First-principles data

hybrid DFT (HSE06) predicts that an O vacancy (charge +1; the missing O was bonded to 1 In, 1 Ga and 1 Zn; nearest metals Zn at 1.9 Å, In at 2.1 Å, Ga at 2.1 Å, Ga at 3.1 Å and Zn at 3.7 Å) in low-density amorphous InGaZnO₄ (4.75 g/cm³) (remark: not checked against measurements; a learned potential made the glass) has an energy relative to the mean of the two neighbouring charge states (positive if this form is never stable) of 0.22 eV.
r²SCAN+rVV10 predicts that the reaction [C4H9O3P]H* + MoOCl4 → [C4H9O3P]MoOCl3* + HCl at a full inhibitor layer of butylphosphonic acid (bound by BuPO3H2 + OH* → PC4H10O3* + H2O; 3.4 per nm²) on a-SiO₂ with an OH site density of 4.1 sites/nm² (1.45 nm² of surface per supercell) (remark: an unconfirmed saddle; one patch of a glass that a learned potential made; the slab has a lower form) has a reacting H-Cl distance at the transition state of 1.40 Å, a reacting Mo-O distance at the transition state of 2.20 Å, a reacting O-H distance at the transition state of 1.47 Å and a reacting Mo-Cl distance at the transition state of 2.58 Å.
optB88-vdW//r²SCAN+rVV10 predicts that the reaction O-[C4H12NSi]* + MoOF4 → O-MoOF3* + [C4H12NSi]F at a full inhibitor layer of bis(dimethylamino)dimethylsilane (bound by SiMe2(NMe2)2 + H* → SiC4H12N* + C2H7N; 1.8 per nm²) on a-Al₂O₃ with an OH site density of 7.2 sites/nm² (1.11 nm² of surface per supercell) (remark: not checked against measurements; from a constrained structure, not a true saddle; one patch of a glass that a learned potential made; other bonds change too; the slab has a lower form) has a transition-state energy (relative to the separated reactants) of 0.19 eV and an activation barrier (from the adsorbed state) of 1.53 eV.
ωB97X-D3(BJ) predicts that gaseous AsBr3⁻ (doublet, anion of: arsenic tribromide) has a shortest As-Br distance (center to ligand) of 2.338 Å, a longest As-Br distance (center to ligand) of 2.605 Å, a smallest Br-As-Br angle of 93 degrees and a largest Br-As-Br angle of 174 degrees.
r²SCAN+SOC predicts that TiSi2-type TiGe₂ (a < b < c axis setting) (remark: not checked against measurements) has a ballistic conductance per area (across the (001) plane) of 0.473 ×10¹⁵ S/m², a ballistic conductance per area (across the (100) plane) of 0.573 ×10¹⁵ S/m², a ballistic conductance per area (across the (010) plane) of 0.494 ×10¹⁵ S/m², a ballistic conductance per area (across the (110) plane) of 0.552 ×10¹⁵ S/m², a ballistic conductance per area (across the (101) plane) of 0.542 ×10¹⁵ S/m² and a ballistic conductance per area (across the (011) plane) of 0.526 ×10¹⁵ S/m².
DFT (r2SCAN) gives monoclinic Hf₀.₅Zr₀.₅O₂ (P21/c) (no applied stress, one SQS realization with cell contents Hf₁₆Zr₁₆O₆₄) a mean static permittivity (at fixed strain) of 18.8, a lowest principal static permittivity (at fixed strain) of 15.5, a middle principal static permittivity (at fixed strain) of 19.6 and a highest principal static permittivity (at fixed strain) of 21.4.
HSE06-D3(BJ)//r²SCAN+rVV10 with a ωB97M-V cluster correction predicts that the reaction Ge2H6(g) → GeH3* + GeH3* (dissociative adsorption) at the two atoms of one dimer (bare Si and bare Si) on otherwise Cl-covered Si(001)-2×1 (2.36 nm² cell) (remark: not checked against measurements) has an adsorption energy before reaction (negative if bound) of -0.86 eV and a reaction energy (from the separated reactants to the product) of -2.80 eV.
harmonic transition-state theory on r²SCAN+rVV10//rev-vdW-DF2 predicts that the splitting of surface-bound SiHCl₂ into surface-bound SiCl₂ and one hydrogen adatom on the silicon/titanium-terminated (131) face of C54 TiSi₂ (a-axis shortest, c-axis longest) (remark: the same calculation in rev-vdW-DF2 missed its lab check on barriers; the barrier may be too low, as DFT didn't follow the whole path) has a log10 of the forward rate constant in s⁻¹ (200 °C) of 6.3, a log10 of the forward rate constant in s⁻¹ (300 °C) of 7.6, a log10 of the forward rate constant in s⁻¹ (400 °C) of 8.4 and a log10 of the backward rate constant in s⁻¹ (300 °C, per site at unit coverages) of 3.2.